| Crystal | Space group | System | Method | Remark | Result |
|---|---|---|---|---|---|
| hexagonal GaN | - | F incorporated on the N sublattice paired with C incorporated on the Ga sublattice (F(N)–C(Ga)) | HSE06 hybrid DFT | shallow levels aren't counted | highest stable charge 3 e; lowest stable charge 0 e |
| monoclinic HfO2 | P21/c | S on O's site next to interstitial H | HSE06 hybrid DFT | S_O–H_i(+7) is lower with its parts further apart; S_O–H_i(+7) may not be converged; a level of S_O–H_i may be missing; shallow levels aren't counted | highest stable charge 7 e |